DFT results

* FeAg₃ [Fm3̄m, no. 225]: GGA-PBE cell volume per atom 16.7 Å³ per atom
* NaO4I [F-43m]: MACE-MPA-0 (machine-learned potential) E_f -0.62 eV per atom; vs experiment: NaO4I (I41/a): formation enthalpy -429.28 kJ/mol, or -0.74153 eV/atom (298 K)
* Zn₅Mg₃O₈ [Cm, no. 8], (100) plane strained biaxially by -0.75%: rigid-ion Morse (force field) cell volume per atom 11.7 Å³ per atom
* TiTaC [P3̄m1, no. 164]: MACE-MPA-0 (machine-learned potential) E_f -0.64 eV per atom
* VSe₂ (vanadium(IV) selenide), two-dimensional crystal: GGA-PBEsol (remark: doubtful) magnetic moment per atom 0.07 μ_B/atom
* AlHf₂C₃ [P3̄m1, no. 164]: SevenNet-l3i5 (machine-learned potential) cell volume per atom 11.9 Å³ per atom
* Al₅AgSe₈ [F4̄3m, no. 216]: MS2 calculated minimum direct band gap 1.073 eV
* TaNbO5 [I4mm]: B3LYP calculated minimum direct band gap 3.037 eV
* W3MoO12 [Pmmm]: GGA-PBE lattice parameter a 3.824 Å, length of lattice vector b 5.408 Å, lattice parameter c 10.81 Å, crystal density 6.232 g/cc, ⟨dNN⟩ 1.911 Å, smallest first-neighbour distance of oxygen 1.907 Å
* MoSnS₂Se₂ [P2/m, no. 10]: GGA-PBEsol electronic density of states near the Fermi level (within about 0.2 eV) 0.574 states/eV per atom
* SiSn [P6₃/mmc, no. 194]: GGA-PBE elastic stiffness c13 51.76 GPa, elastic stiffness c33 104.3 GPa, elastic stiffness c44 30.30 GPa, Poisson's ratio (Hill) 0.329, polycrystalline longitudinal sound velocity 4.125 km s⁻¹, speed of sound (shear waves, polycrystal) 2.082 km s⁻¹
* Ti₃ZrSi₈ [C222, no. 21]: GGA-PBE electronic density of states near the Fermi level (within about 0.4 eV) 0.351 states/eV per atom